Computed values

BaUP2S8 in P42/mbc by r2SCAN+rVV10 => mean net atomic charge of Ba from Bader analysis 1.54 e, mean net atomic charge of U from Bader analysis 2.17 e, mean net atomic charge of P from Bader analysis 1.63 e, mean net atomic charge of S from Bader analysis -0.87 e
CsNaAc2O4 in Cmcm by r2SCAN => mean net atomic charge of Cs from Bader analysis 0.79 e, mean net atomic charge of Na from Bader analysis 0.83 e, mean net atomic charge of Ac from Bader analysis 2.17 e, mean net atomic charge of O from Bader analysis -1.49 e